DFT results

NiAg2Hg [C2/m, monoclinic], under biaxial strain of -0.8% in the (100) plane by GGA-PBE → N(E) within ~0.2 eV of EF 0.445 states/eV per atom, ⟨vF⟩ 6.647 10⁵ m/s, total energy per atom referenced to zero strain 0.961 meV/atom, avg. in-plane stress (+ = tension) -1.157 GPa
SnSiO4 [C2], at 12 GPa by GGA-PBE → atomic volume 12.4 Å³/atom
Ba3Si6N4O9 [P3, trigonal] by SevenNet-l3i5 (machine-learned potential) → atomic volume 14.6 Å³/atom
Bi2MnFeO6 [P4/mmm, tetragonal] by CHGNet 0.3.0 (machine-learned potential) (remark: without LO-TO splitting) → top zone-centre optical mode 581 cm^-1
ordered Si0.5Ge2.5N4 [Pm, monoclinic] by vdW-DF2 → calculated direct band gap 2.596 eV
Si2GeP4 [P21/m, monoclinic], under uniaxial strain of +3% in the [001] direction by r²SCAN → d_max from Ge to its first coordination shell 2.361 Å, avg. transverse strain εT -1.035 %
CsLaSn2S6 [P4/mmm, tetragonal] by WC → atomic volume 25.5 Å³/atom
TaNb2VO10 [Pm], -2% uniaxial strain along [010] by r²SCAN → lattice parameter a 3.958 Å, unit-cell parameter b 3.695 Å, cell parameter along the c axis 12.81 Å, density ρ 5.122 g cm⁻³, mean nearest-neighbour distance 1.817 Å, shortest bond length from V to its first coordination sphere 1.601 Å
Si2GeSn [Pmm2], +3% shear strain between [100] and [001] by PET-MAD-S 1.6 (machine-learned potential) (remark: without LO-TO splitting) → top zone-centre optical mode 456 cm^-1
MnFePtNi5 [P4/mmm, tetragonal] by LDA → N(E) within ~0.2 eV of EF 0.807 states/eV per atom, near-EF spin polarization -24.99 %, highest spin magnetic moment among all atomic sites 3.140 Bohr magnetons
NiAs-type MoN [P63/mmc, hexagonal] by revTPSS → N(E) within ~0.2 eV of EF 0.459 states/eV per atom, ⟨vF⟩ 7.058 10⁵ m/s
ordered Mg0.5Zn0.5O [P-6m2, hexagonal], under biaxial strain of -2.25% in the (10-10) plane by r2SCAN+D3(BJ) → atomic volume 10.8 Å³/atom